Computed values

LaAuAsH in P3m1, (11-20) surface, 13.0 Å film
functional: DFT (r2SCAN)
remark: doubtful: it includes the strain energy of another functional's geometry
surface energy per unit area: 0.71 J m-2

Sc2Ag3Ga2 in Cmmm, (100) surface, 10.3 Å film
functional: DFT-PBEsol
surface energy per unit area: 1.26 J m-2

(11-20) BaCa2Br6 surface in #162, slab thickness = 7.4 Å
functional: DFT-PBEsol
surface energy per unit area: 0.21 J m-2

(11-20) Ti4SiC2S surface in #187, slab thickness = 4.6 Å
functional: r²SCAN+D3(BJ)-ATM
surface energy per unit area: 2.62 J m-2